Simulation summary

Formula	Space group	System	Method	dNN(Co–N) at q = +2 [Å]	Co displacement from the ideal lattice site, charge state +2 [Å]	dNN(Co–N) at q = +1 [Å]	Co displacement from the ideal lattice site, charge state +1 [Å]	dNN(Co–N) at q = 0 [Å]	Co displacement from the ideal lattice site, charge state 0 [Å]
Al7BN8	Cm	Co on B's site, an ordered alloy	DD-RSH-CAM	1.89	0.20	1.89	0.22	1.94	0.09